- Cd2HgSe3 (Imm2): GAM G_VRH 13.78 GPa, E_Hill 36.65 GPa, Poisson's ratio (Voigt–Reuss–Hill average) 0.330, isotropic aggregate VP 3.082 km s⁻¹, polycrystalline shear wave velocity 1.552 km s⁻¹, θD from elastic constants 163.1 K
- Rh7Au2 (P-31m): rMS-RPBEl electronic density of states near the Fermi level (within about 0.2 eV) 1.565 states/eV per atom
- Cd3HgS3Te (P3m1), at 4 GPa: MS2 theoretical E_gap 0.00 eV
- GaSF (P3m1), under an applied pressure of 2 GPa: HSE06+D3 atomic volume 18.5 Å3/atom
- ordered PbTe0.75Se0.25 (Pm-3m), fixed Sn4Te3Se cell: GGA-PBEsol theoretical E_gap 0.00 eV
- Nb3Co2Rh (Cm), under an applied pressure of 12 GPa: r²SCAN unit-cell edge length a 9.303 Å, lattice parameter b 5.454 Å, c 7.154 Å, crystal density 9.993 g/cm³, average nearest-neighbor distance 2.584 Å, shortest bond length from Rh to its first coordination sphere 2.626 Å
- Cs2TlCl3 (Immm): PET-OMAD-S (machine-learned potential) formation energy -1.65 eV per atom
- PNO2F6 (C2/m), under an applied pressure of 1 GPa: SevenNet-0+D3(BJ) (machine-learned potential) atomic volume 11.5 Å3/atom